VMo in Pm-3m by r2SCAN -> ρ 8.54 g/cm³, cohesive energy (E_coh) 5.28 eV per atom, N(EF) 0.612 per eV per atom
AgCuSiS3 in Cc by HSE06 -> ΔEf -0.5 eV per atom
InHf4S8 in R-3m by r2SCAN -> ΔEf -1.6 eV per atom
Cs4SrHgF8 in P4/mbm by HSE06 -> calculated minimum direct energy gap 4.04 eV, calculated electronic band gap Eg with SOC included 3.93 eV
Sr2Bi2O2Se3 in C2/m by r2SCAN -> ΔEf -1.7 eV per atom
RuPt in R-3m by r2SCAN (remark: the magnetic order is undecided) -> magnetic moment 0.1 μ_B/atom
Sc4Pt12B in Im-3m by r2SCAN -> magnetic moment 0.0 μ_B/atom
Pr3RhTe4 in I-42d by HSE06 (remark: 4f levels left out) -> calculated band gap 0.8 eV
In2Ga3AlAs6 in Pc by r2SCAN+rVV10 -> atomic volume 24 Å3/atom
YScSi in I4/mmm by r2SCAN -> calculated band gap 0.0 eV
YMgAu2Sn2 in P-4m2, slab: large by RPBE -> E_ads(H) from RPBE -0.08 eV
NdCoSi in P4/nmm by r2SCAN+rVV10 -> ρ 6.83 g/cm³, energy relative to competing phases -58 meV atom⁻¹, N(EF) 0.32 per eV per atom